DFT results

| Crystal | Space group | Method | L* (CIELAB colour) | a* value | CIELAB b* | C* (CIELAB color) |
|---|---|---|---|---|---|---|
| Al₃CrTa₂ | R-3m, No. 166 | r²SCAN | 79 | 0.00 | 2 | 2 |
| SiZr₂ | I4/mmm, No. 139 | r²SCAN | 79 | 0.00 | 5 | 5 |